{"formula": "Cd2Hg3STe4", "sg": "Cm", "case": "neutral Hg vacancy (site 1 of 3), 30-atom cell, from the pure elements", "xc": "PET-MAD-S 1.6 (machine-learned potential)", "defect formation enthalpy ΔH_f [eV]": 1.4}